Q: What does LDA give for tetragonal uranium gold germanide UAu2Ge2 (I4/mmm, No. 139) (remark: not the ground state)?
A: The density of states within about 0.2 eV of the Fermi level is 1.909 states/eV per atom, the spin polarisation near the Fermi level is 81.59 % and the largest spin moment on one atom is 2.326 μB.